formula  symmetry  system  method  result
rhombohedral Mg5Zn2Se3Te4  R3m, No. 160  -  r²SCAN  theoretical density 4.092 g/cm^3; average nearest-neighbour interatomic distance 2.618 Å; cell length a 4.340 Å; lattice parameter c 74.61 Å; mean distance between the magnesium site and the 4 closest atoms 2.674 Å
trigonal La3TiAl2O9  P-3m1, No. 164  +3% (11-20) biaxial strain, out-of-plane dimension fixed  GGA-PBEsol  magnetic moment per atom 0.06 Bohr magnetons per atom